Computed values

PET-OMat-S+D3(BJ) (machine-learned potential) predicts that cubic In4As3P (space group P-43m, No. 215) has a formation energy per atom of -0.2 eV/atom.